Calculated properties

Ir-Cu-Al compound IrCu2Al4 (Cmmm) by PET-OMAD-S (machine-learned potential) → shear modulus (Hill average) 78.63 GPa, Young's modulus (Hill average) 197.4 GPa, Poisson's ratio (Hill average) 0.255, longitudinal speed of sound in a polycrystal 5.802 km/s, transverse speed of sound in a polycrystal 3.327 km/s, elastic Debye temperature 453.7 K
Bi2TeS3 (P1) by PBEsol → shear modulus (Hill average) 7.91 GPa, Young's modulus (Hill average) 21.12 GPa, highest zone-centre vibration of the computed cell 453.9 cm⁻¹, Poisson's ratio (Hill average) 0.336, longitudinal speed of sound in a polycrystal 2.275 km/s, transverse speed of sound in a polycrystal 1.131 km/s
silver bismuth tin sulfide AgBiSnS4 (Imma) by PBEsol → shear modulus (Hill average) 17.71 GPa, Young's modulus (Hill average) 48.61 GPa, Poisson's ratio (Hill average) 0.372, longitudinal speed of sound in a polycrystal 3.944 km/s, transverse speed of sound in a polycrystal 1.780 km/s, elastic Debye temperature 207.4 K
Al3PAsSb (C222) by PET-OMat-S (machine-learned potential) → shear modulus (Hill average) 35.91 GPa, Young's modulus (Hill average) 90.77 GPa, Poisson's ratio (Hill average) 0.264, Vickers hardness (empirical estimate) 5.423 GPa, longitudinal speed of sound in a polycrystal 5.682 km/s, transverse speed of sound in a polycrystal 3.219 km/s
Hg2Cd3S2Te3 (Imm2) by PET-MAD-S 1.6 (machine-learned potential) → shear modulus (Hill average) 12.59 GPa, Young's modulus (Hill average) 34.51 GPa, Poisson's ratio (Hill average) 0.371, longitudinal speed of sound in a polycrystal 3.119 km/s, transverse speed of sound in a polycrystal 1.413 km/s, elastic Debye temperature 150.6 K
vanadium carbide V3C2 (R-3c) by MACE-MPA-0 (machine-learned potential) → shear modulus (Hill average) 117.3 GPa, Young's modulus (Hill average) 311.3 GPa, elastic constant C11 460.1 GPa, elastic constant C12 222.2 GPa, elastic constant C13 235.8 GPa, elastic constant C33 399.6 GPa
ScSI (R-3m) by PET-OMAD-S+D3(BJ) (machine-learned potential) → shear modulus (Hill average) 13.43 GPa, Young's modulus (Hill average) 35.85 GPa, elastic constant C11 60.00 GPa, elastic constant C12 40.41 GPa, elastic constant C13 21.59 GPa, elastic constant C33 47.73 GPa
ScCu4Ga (F-43m) by HSE06 → shear modulus (Hill average) 60.60 GPa, Young's modulus (Hill average) 154.9 GPa, elastic constant C11 180.5 GPa, elastic constant C12 84.40 GPa, elastic constant C44 70.76 GPa, Poisson's ratio (Hill average) 0.278
SnSbSe3 (R-3) by SevenNet-0+D3(BJ) (machine-learned potential) (remark: doubtful: it relaxed to a cell whose proportions differ from the given one's by over 8%) → shear modulus (Hill average) 6.91 GPa, Young's modulus (Hill average) 19.48 GPa, elastic constant C11 51.76 GPa, elastic constant C12 31.64 GPa, elastic constant C13 32.69 GPa, elastic constant C33 34.76 GPa
CaSr3Zn2 (P4mm) by SevenNet-0 (machine-learned potential) → shear modulus (Hill average) 7.88 GPa, Young's modulus (Hill average) 20.49 GPa, elastic constant C11 34.53 GPa, elastic constant C12 9.38 GPa, elastic constant C13 12.15 GPa, elastic constant C33 20.80 GPa
GaBP2 (R3m) by PBEsol → shear modulus (Hill average) 80.57 GPa, Young's modulus (Hill average) 194.9 GPa, elastic constant C11 212.6 GPa, elastic constant C12 51.90 GPa, elastic constant C13 50.54 GPa
Mn-Fe-Ir compound MnFeIr2 (I-4m2) by PET-OMat-S (machine-learned potential) → shear modulus (Hill average) 183.8 GPa, Young's modulus (Hill average) 450.4 GPa, elastic constant C11 473.6 GPa, elastic constant C12 226.3 GPa, elastic constant C13 162.9 GPa, elastic constant C33 420.1 GPa
Mo6IrCu (Pm-3) by MACE-MPA-0 (machine-learned potential) → shear modulus (Hill average) 81.55 GPa, Young's modulus (Hill average) 223.1 GPa, elastic constant C11 439.4 GPa, elastic constant C12 202.2 GPa, elastic constant C44 63.22 GPa, Poisson's ratio (Hill average) 0.368
gamma-CuI (F-43m), at 2 GPa by PET-OMAD-S (machine-learned potential) → shear modulus (Hill average) 14.29 GPa, Young's modulus (Hill average) 39.64 GPa, elastic constant C11 68.47 GPa, elastic constant C12 53.20 GPa, elastic constant C44 21.72 GPa, Poisson's ratio (Hill average) 0.387 [experimental value: CuI (sphalerite, F-43m) at ambient pressure: C11 45.1 GPa, C12 30.7 GPa, C44 18.2 GPa]
zirconium titanium platinum silicide Zr2TiPtSi4 (Pm) by PBEsol → shear modulus (Hill average) 46.79 GPa, Young's modulus (Hill average) 127.4 GPa, Poisson's ratio (Hill average) 0.361, longitudinal speed of sound in a polycrystal 5.526 km/s, transverse speed of sound in a polycrystal 2.575 km/s, elastic Debye temperature 343.9 K
Li6Cl2IBr3 (P1) by PBEsol → shear modulus (Hill average) 6.59 GPa, Young's modulus (Hill average) 17.93 GPa, highest zone-centre vibration of the computed cell 376.2 cm⁻¹, energy of mixing from Li3ClI2 and Li3ClBr2 in the Imm2 structure 2.794 meV/atom, Poisson's ratio (Hill average) 0.359, longitudinal speed of sound in a polycrystal 3.300 km/s
Sr-Cu-Ga compound Sr2Cu2Ga (Immm) by PET-OMAD-S (machine-learned potential) → shear modulus (Hill average) 16.29 GPa, Young's modulus (Hill average) 41.78 GPa, Poisson's ratio (Hill average) 0.283, longitudinal speed of sound in a polycrystal 3.189 km/s, transverse speed of sound in a polycrystal 1.755 km/s, elastic Debye temperature 203.7 K
scandium manganese silicide ScMn2Si2 (I4/mmm) by r²SCAN (remark: doubtful) → shear modulus (Hill average) 78.66 GPa, Young's modulus (Hill average) 196.4 GPa, elastic constant C11 196.8 GPa, elastic constant C12 116.7 GPa, elastic constant C13 75.67 GPa, elastic constant C33 240.2 GPa
ZrMoGe2Sb2 (P4mm) by PET-MAD-S 1.6 (machine-learned potential) → shear modulus (Hill average) 74.35 GPa, Young's modulus (Hill average) 180.5 GPa, elastic constant C11 159.8 GPa, elastic constant C12 84.94 GPa, elastic constant C13 57.47 GPa, elastic constant C33 231.6 GPa
Zn5SSe4 (I-4m2) by PET-MAD-S 1.6 (machine-learned potential) → shear modulus (Hill average) 30.81 GPa, Young's modulus (Hill average) 79.55 GPa, elastic constant C11 111.6 GPa, elastic constant C12 28.27 GPa, elastic constant C13 50.31 GPa, elastic constant C33 89.20 GPa
SrMgNI (P6_3mc) by PET-OMAD-S (machine-learned potential) → shear modulus (Hill average) 29.57 GPa, Young's modulus (Hill average) 75.71 GPa, elastic constant C11 111.8 GPa, elastic constant C12 43.31 GPa, elastic constant C13 25.71 GPa, elastic constant C33 105.9 GPa
Mo-Al compound MoAl4 (I4/m) by MACE-MPA-0 (machine-learned potential) (remark: doubtful: the cell is unstable against strain in DFT) → shear modulus (Hill average) 85.02 GPa, Young's modulus (Hill average) 214.7 GPa, elastic constant C11 238.8 GPa, elastic constant C12 100.1 GPa, elastic constant C13 117.2 GPa, elastic constant C33 211.5 GPa
manganese aluminum gallium silicide Mn6Al2GaSi3 (Immm) by MACE-MPA-0 (machine-learned potential) → shear modulus (Hill average) 61.25 GPa, Young's modulus (Hill average) 157.1 GPa, highest zone-centre vibration of the computed cell 294.6 cm⁻¹, Poisson's ratio (Hill average) 0.282, longitudinal speed of sound in a polycrystal 5.810 km/s, transverse speed of sound in a polycrystal 3.201 km/s
Ca-Ir-Al compound CaIr2Al3 (P4/mmm) by SevenNet-0 (machine-learned potential) (remark: doubtful: it relaxed to a cell whose proportions differ from the given one's by over 8%) → shear modulus (Hill average) 27.81 GPa, Young's modulus (Hill average) 77.51 GPa, elastic constant C11 142.3 GPa, elastic constant C12 129.8 GPa, elastic constant C13 95.44 GPa, elastic constant C33 168.3 GPa